Calculated properties

Crystal & Symmetry & System & Method & Remark & Conduction band minimum below the vacuum level [eV] \\
\hline
monoclinic HgZn$_2$Se$_3$ (010) & Cc & thickness t = 12.3 Å & HSE06 hybrid DFT & - & 4.19 \\
tetragonal Ba$_2$TiSe$_4$ (100) & I4/mmm & thickness t = 7.4 Å & HSE06 hybrid DFT & doubtful: the cell's symmetry or starting geometry may have kept it from a lower structure & 4.01 \\
InAlSe3 & - & sheet & HSE06 hybrid DFT & doubtful & 4.96 \\
monoclinic Zr$_2$Sn$_3$S$_5$Se$_5$ & Cm & two-dimensional (2D) nanosheet, 1-layer & r2SCAN meta-GGA & - & 5.85 \\
orthorhombic K$_3$NbO$_2$S$_2$ (110) & Fmm2 & thickness t = 13.7 Å & HISS & - & 1.96 \\
cubic strontium fluorotitanate (110) & Fm$\bar{3}$m & thickness t = 9.1 Å & optB88-vdW & - & 5.03 \\
monoclinic AcLaS$_4$ (010) & Cm & thickness t = 12.9 Å & HSE06 hybrid DFT & - & 2.36 \\
rhombohedral NaLuPo$_2$ (11$\bar{2}$0) & R$\bar{3}$m & thickness t = 6.6 Å & HSE06 hybrid DFT & - & 3.29 \\
SrGeOSe2 & P212121 & (100) surface, 4.6 Å film & r2SCAN meta-GGA & - & 2.94 \\
SrMnZrN$_3$ & - & (110)-oriented film, ca. 9 Å thick, in the ordered crystal's own setting, outermost Sr sites occupied by Ba & HISS & doubtful & 1.73 \\
GaAl2As3 & Pmn21 & (100) surface, 12.1 Å film & mTASK & - & 3.53 \\
monoclinic In$_2$GaP$_2$Sb (010) & Cm & thickness t = 8.4 Å & HSE12s & - & 3.73 \\
rhombohedral ordered MgSe$_{0.5}$Te$_{0.5}$ (11$\bar{2}$0) & R$\bar{3}$m & thickness t = 12.1 Å & TASK & - & 2.25 \\
orthorhombic ordered Mg$_{0.5}$Hg$_{0.5}$S (100) & Pna2$_1$ & thickness t = 3.5 Å & TASK & - & 2.74 \\
monoclinic FeNiSe$_4$ (010) & P2$_1$/c & thickness t = 11.6 Å & HSE06 hybrid DFT & doubtful: the run may have ended in a false, metastable or unconverged electronic or spin state & 4.32 \\
monoclinic NaAuSe$_2$ (010) & P2$_1$/c & thickness t = 12.5 Å & r2SCAN meta-GGA & - & 4.80 \\
trigonal W$_2$MoSiC$_4$ (11$\bar{2}$0) & P3m1 & thickness t = 4.7 Å & DFT (PBEsol) & - & 4.54 \\
monoclinic Sr$_2$ZrSnO$_6$ (010) & P2$_1$/c & thickness t = 5.8 Å & HISS & - & 1.59 \\
monoclinic InGa$_2$As$_2$Sb (010) & Cm & thickness t = 6.3 Å & WC & - & 4.53 \\
ordered W$_{0.25}$Mo$_{0.75}$SeTe & - & neutral antisite molybdenum on the selenium sublattice (Mo$_\text{Se}$) (site 3 of 4) in a sheet, supercell of 72 atoms & HSEsol & doubtful & 4.33 \\
monoclinic CaGaI$_3$ (110) & C2/m & thickness t = 12.9 Å & DFT (PBEsol) & - & 2.84 \\
rhombohedral SnZnSSe & R3m & two-dimensional (2D) nanosheet, 3-layer stack & rev-vdW-DF2 & doubtful & 4.19 \\
rhombohedral ordered In$_{0.2}$Ga$_{0.2}$Al$_{0.6}$Sb (11$\bar{2}$0) & R3m & thickness t = 8.8 Å & r2SCAN meta-GGA & - & 3.97 \\
tetragonal NaMg$_2$AlSe$_4$ (100) & I$\bar{4}$2m & thickness t = 12.6 Å & BLYP+D3 & - & 3.41 \\
monoclinic ordered Ge$_{0.75}$Si$_{0.25}$C (010) & Cm & thickness t = 16.3 Å & mBEEF & - & 5.10 \\
TlSe-type InGaSe2 & I4/mcm & (100) surface, 4.1 Å film & TM & - & 5.23 \\
tetragonal Ga$_3$NP$_2$ (100) & I$\bar{4}$m2 & thickness t = 7.3 Å & r2SCAN meta-GGA & - & 4.43 \\
tetragonal Na$_2$AgPO$_4$ (100) & I$\bar{4}$2m & thickness t = 9.6 Å & DFT (PBEsol) & - & 3.50 \\
Pb2SnSTe2 & P3m1 & (11-20) surface, 6.6 Å film & MS1 & - & 3.91 \\
trigonal MnCr$_2$O$_8$ & P$\bar{3}$ & two-dimensional (2D) nanosheet, 1-layer & r2SCAN meta-GGA & - & 7.15 \\
Pt3NiO8 & R-3m & sheet, 1 layer & HSE06 hybrid DFT & - & 6.23 \\
M-terbium orthotantalate (010) & - & thickness t = 10.9 Å & HSE12 & - & 2.49 \\